DFT results

The neutral point defect Vac(S) in S₂Se₈Zr₅ in C2/m (30 atoms per supercell, pure elements as reference) was studied in optB88-vdW (remark: doubtful: it includes the strain energy of another functional's geometry), where its E_f equals 3.67 eV.